First-principles data

Calculations on an In atom (neighbours O at 2.03, 2.11 and 2.18 Å; H at 1.77 Å; nearest metal In at 3.06 Å; 1.77 Å from the defect) at an O vacancy with one H 2.5 Å away (charge 0; as H on metal; the missing O was bonded to 3 In; the metals nearest to the vacant site are In at 2.1 Å, In at 2.1 Å, In at 2.2 Å, Zn at 2.9 Å and Ga at 3.5 Å) in melt-quenched amorphous InGaZnO4 (quench rate 3 K/ps) with r²SCAN (remark: not checked against measurements; a learned potential made the glass; it may ionize in a larger cell; this method's Ga and In couplings were 30 to 70% too small in two measured radicals; the isotropic part lacks core polarization; this form is never the stable one in HSE06) yield an isotropic part of the ¹¹⁵In hyperfine tensor of 425 MHz, a ¹¹⁵In HFCC (smallest-magnitude principal component) of 389 MHz, a principal value of A(¹¹⁵In) with the second-largest magnitude of 391 MHz and a ¹¹⁵In HFCC (largest-magnitude principal component) of 494 MHz.